CaMgIn4S8 (R3m), holes / r²SCAN+SOC (remark: The undoped crystal's own electrons and holes change the coefficient by 10 μV/K or more up to 10¹⁸ per cm³ at 900 K, and the second set's often at heavier doping and lower temperature too. Those values hang on the gap, and on giving electrons and holes the same relaxation time. r2SCAN usually makes a gap too narrow. HSE06 gives these bands a gap of 1.52 eV) / Seebeck coefficient at 300 K and a carrier concentration of 1e+18 cm⁻³ 614 μV K⁻¹ / Seebeck coefficient at 300 K and a carrier concentration of 1e+19 cm⁻³ 420 μV K⁻¹ / Seebeck coefficient at 300 K and a carrier concentration of 1e+20 cm⁻³ 255 μV K⁻¹ / Seebeck coefficient at 300 K and a carrier concentration of 1e+21 cm⁻³ 149 μV K⁻¹
cubic intermetallic TaPtAl (F-43m), p-type conduction / HSE06+SOC / Seebeck coefficient at 300 K and a carrier concentration of 1e+18 cm⁻³ 588 μV K⁻¹ / Seebeck coefficient at 300 K and a carrier concentration of 1e+19 cm⁻³ 390 μV K⁻¹ / Seebeck coefficient at 300 K and a carrier concentration of 1e+20 cm⁻³ 198 μV K⁻¹ / Seebeck coefficient at 300 K and a carrier concentration of 1e+21 cm⁻³ 46 μV K⁻¹
orthorhombic zinc beryllium sulfide (ZnBeS2) (Pna2_1), CB electrons / HSE06+SOC / Seebeck coefficient at 300 K and a carrier concentration of 1e+18 cm⁻³ -557 μV K⁻¹ / Seebeck coefficient at 300 K and a carrier concentration of 1e+19 cm⁻³ -363 μV K⁻¹ / Seebeck coefficient at 300 K and a carrier concentration of 1e+20 cm⁻³ -190 μV K⁻¹ / Seebeck coefficient at 300 K and a carrier concentration of 1e+21 cm⁻³ -70 μV K⁻¹
SrO2 (I4/mmm), holes / r²SCAN+SOC / Seebeck coefficient at 300 K and a carrier concentration of 1e+18 cm⁻³ 712 μV K⁻¹ / Seebeck coefficient at 300 K and a carrier concentration of 1e+19 cm⁻³ 514 μV K⁻¹ / Seebeck coefficient at 300 K and a carrier concentration of 1e+20 cm⁻³ 319 μV K⁻¹ / Seebeck coefficient at 300 K and a carrier concentration of 1e+21 cm⁻³ 142 μV K⁻¹
trigonal bismuth tin selenide (Bi2Sn2Se5) (P-3m1), CB electrons / r²SCAN+SOC (remark: The undoped crystal's own electrons and holes change the coefficient by 10 μV/K or more up to 10¹⁹ per cm³ at 300 K, up to 10²⁰ at 600 K and up to 10²⁰ at 900 K, and the second set's often at heavier doping and lower temperature too. Those values, of which some even have their sign reversed, hang on the gap, and on giving electrons and holes the same relaxation time. r2SCAN usually makes a gap too narrow. HSE06 gives these bands a gap of 0.14 eV) / Seebeck coefficient at 300 K and a carrier concentration of 1e+18 cm⁻³ 77 μV K⁻¹ / Seebeck coefficient at 300 K and a carrier concentration of 1e+19 cm⁻³ -64 μV K⁻¹ / Seebeck coefficient at 300 K and a carrier concentration of 1e+20 cm⁻³ -76 μV K⁻¹
ilmenite-type LiNbO3 (R-3), electrons / HSE06+SOC / Seebeck coefficient at 300 K and a carrier concentration of 1e+18 cm⁻³ -794 μV K⁻¹ / Seebeck coefficient at 300 K and a carrier concentration of 1e+19 cm⁻³ -595 μV K⁻¹ / Seebeck coefficient at 300 K and a carrier concentration of 1e+20 cm⁻³ -397 μV K⁻¹ / Seebeck coefficient at 300 K and a carrier concentration of 1e+21 cm⁻³ -199 μV K⁻¹
dolomite-type BaSnB2O6, p-type conduction / HSE06+SOC (remark: The holes are so heavy that they may hop rather than move in bands, which the calculation assumes) / Seebeck coefficient at 300 K and a carrier concentration of 1e+18 cm⁻³ 801 μV K⁻¹ / Seebeck coefficient at 300 K and a carrier concentration of 1e+19 cm⁻³ 602 μV K⁻¹ / Seebeck coefficient at 300 K and a carrier concentration of 1e+20 cm⁻³ 404 μV K⁻¹ / Seebeck coefficient at 300 K and a carrier concentration of 1e+21 cm⁻³ 207 μV K⁻¹
Al6Ge5 (R-3c), holes / HSE06+SOC / Seebeck coefficient at 300 K and a carrier concentration of 1e+18 cm⁻³ 412 μV K⁻¹ / Seebeck coefficient at 300 K and a carrier concentration of 1e+19 cm⁻³ 221 μV K⁻¹ / Seebeck coefficient at 300 K and a carrier concentration of 1e+20 cm⁻³ 92 μV K⁻¹ / Seebeck coefficient at 300 K and a carrier concentration of 1e+21 cm⁻³ 61 μV K⁻¹